compound, space group, case, theory, result, observed
C10H6Br2N4, "P-1, triclinic", -, DD-PBE0, calculated smallest direct gap 3.753 eV, -
LiBi4Nb3O14, "C2/c, monoclinic", -, CAM-B3LYP, calculated smallest direct gap 7.005 eV, band gap = 3.0 eV
Sc2GeS4, "Fd-3m, cubic", -, HSE, calculated smallest direct gap 1.620 eV; hole mass (harmonic mean over directions) 0.465 m_e, -
Ga5C3N, P63mc, -, HSE, calculated smallest direct gap 1.313 eV, -
chalcopyrite AgGaS2, I-42d, +3.6% biaxial strain in the (100) plane, r²SCAN0, calculated smallest direct gap 3.091 eV; median energy of the optical transitions 7.899 eV, unstrained AgGaS2 (I-42d): band gap = 2.62 eV (298 K)
KPN2, "Fd-3m, cubic", -, DD-r²SCANH, calculated smallest direct gap 4.927 eV, -
B7N3Sb2As2, "P1, triclinic", -, HSE, calculated smallest direct gap 2.272 eV; median energy of the optical transitions 6.400 eV, -
BaSrLaTaO6, "Cm, monoclinic", +3% uniaxial strain parallel to [001], sX-LDA, calculated smallest direct gap 4.924 eV, -
Pb4SnS4Te, I4mm, -0.5% uniaxial strain along [100], HSE, calculated smallest direct gap 0.909 eV, -
Ag2LaYS4, "I-4m2, tetragonal", -, DD-r²SCANH, calculated smallest direct gap 3.097 eV, -
Cu2SiSe3, "P2_1/c, monoclinic", (001) in-plane biaxial strain of -1.5%, M11, calculated smallest direct gap 6.683 eV, -
Hf2PtNiGe2, "R3m, rhombohedral", at the lattice parameters of Ti2PtNiGe2, HSE, calculated smallest direct gap 1.848 eV; hole mass (harmonic mean over directions) 0.509 m_e, -
Ti2FePdSb2, "I-42d, tetragonal", at a pressure of 2.5 GPa, BLYP, calculated smallest direct gap 0.820 eV, -
Pb2LaNbO6, "C2/m, monoclinic", -, vdW-DF3-opt2, calculated smallest direct gap 2.067 eV, -
C12F8N4O2, C2/m, -, HISS, calculated smallest direct gap 2.556 eV, -
Pb5Cd2Se2Te5, "R3m, rhombohedral", -, BEEF-vdW, calculated smallest direct gap 0.764 eV, -
monochlorogermane, "Cmc2_1, orthorhombic", at a pressure of 2 GPa, HSE06+D3, calculated smallest direct gap 6.116 eV, -
Ti2RuNiBi2, "I-42d, tetragonal", -, LC-ωPBE, calculated smallest direct gap 4.550 eV; shear modulus (Hill average) 70.22 GPa; Young's modulus (Hill average) 184.8 GPa; elastic constant C11 275.2 GPa; elastic constant C12 113.5 GPa; elastic constant C13 114.3 GPa, -
ordered YTa0.5Nb0.5O4, "Pnc2, orthorhombic", at a pressure of 12 GPa, PBE0@PBE, calculated smallest direct gap 5.850 eV, -
MgCdHg4S6, "Cm, monoclinic", +1.6% uniaxial strain parallel to [100], r²SCAN, calculated smallest direct gap 0.729 eV, -
C6H8Cl2N2Pd, "P2/c, monoclinic", -, GGA-PBEsol, calculated smallest direct gap 1.124 eV, -
BaCaTi2O6, P4/mmm, -, MS2, calculated smallest direct gap 2.275 eV, -
Pb6S2SeTe3, Pmmm, +0.75% biaxial strain in the (001) plane, HSE, "calculated smallest direct gap 0.439 eV; energy relative to the unstrained cell 0.993 meV/atom; mean in-plane stress, positive in tension 0.670 GPa", -
Na2AlH5, P4/mmm, +3.6% biaxial strain in the (110) plane, HSE, "calculated smallest direct gap 3.104 eV; hole mass (harmonic mean over directions) 0.932 m_e; median energy of the optical transitions 8.143 eV; energy relative to the unstrained cell 4.627 meV/atom; mean in-plane stress, positive in tension 1.717 GPa", -